{"compound": "GeSi", "space_group": "P6_3mc", "method": "DD-r²SCANH with spin-orbit coupling", "excess of the least direct gap over the band gap by DD-r2SCANH [eV]": 0.24}
{"compound": "LaO5S2Ti2Y", "space_group": "I4mm", "method": "DD-r²SCANH with spin-orbit coupling", "excess of the least direct gap over the band gap by DD-r2SCANH [eV]": 0.00}
{"compound": "SrCdO2", "space_group": "P3m1", "method": "DD-r²SCANH with spin-orbit coupling", "excess of the least direct gap over the band gap by DD-r2SCANH [eV]": 0.00}
{"compound": "antifluorite Li2O", "method": "DD-r²SCANH", "excess of the least direct gap over the band gap by DD-r2SCANH [eV]": 0.53}
{"compound": "LiGaTi2O6", "space_group": "P-31m", "method": "DD-r²SCANH with spin-orbit coupling", "excess of the least direct gap over the band gap by DD-r2SCANH [eV]": 0.54}
{"compound": "GaAlF6 (gallium aluminum fluoride)", "space_group": "P312", "method": "DD-r²SCANH with spin-orbit coupling", "excess of the least direct gap over the band gap by DD-r2SCANH [eV]": 0.06}
{"compound": "AlSbSe3", "space_group": "Cmc2_1", "method": "DD-r²SCANH with spin-orbit coupling", "excess of the least direct gap over the band gap by DD-r2SCANH [eV]": 0.17}
{"compound": "Cu3TaTe4 (copper tantalum telluride)", "space_group": "P-43m", "method": "DD-r²SCANH with spin-orbit coupling", "excess of the least direct gap over the band gap by DD-r2SCANH [eV]": 0.63}